First-principles data

| formula | case | method | remark | log10 of the reverse rate coefficient in s⁻¹ per surface site at 300 °C, for unit coverages of the reacting species |
|---|---|---|---|---|
| reaction Ru(PhEt)(chd)* + O* → Ru(cyclo[C(CHCH3)CHCHCHCHCH])(chd)* + OH* on Ru(0001) | PhEt: ethylbenzene, chd: 1,3-cyclohexadiene | harmonic transition-state theory on r2SCAN+rVV10//rev-vdW-DF2 | the same calculation in rev-vdW-DF2 missed its lab check on barriers; an adsorbate's ring lies on the surface, and has nearly left its metal | -18.0 |
| dissociation of adsorbed CH3OH into adsorbed CH3 and adsorbed OH on Mo(110) bearing 2.3 acetylacetonate ligands per nm² | 1.75 nm² cell, acac: acetylacetonate | harmonic transition-state theory on RPBE//rev-vdW-DF2 | the layer rearranges into a lower form than its reference; the layer has a lower arrangement that the search missed; the barrier may be too low, as DFT didn't follow the whole path | -8.5 |
| reaction TiCpCl3* + SiI3* → TiCpCl2* + SiClI3* on Si-terminated C49-TiSi2(021) (axes a < c < b) | - | harmonic transition-state theory on RPBE//rev-vdW-DF2 | the surface itself rearranges; only an estimate, as no saddle converged; further bonds break past the saddle | 1.1 |
| the reaction Rh(CH2CHCH2)(CO)2* → Rh(CH2CHCH)(CO)2* + H* on Rh(111) | - | harmonic transition-state theory on rev-vdW-DF2 | this method missed its lab check on barriers; a ligand is bound by another atom than usual | 5.5 |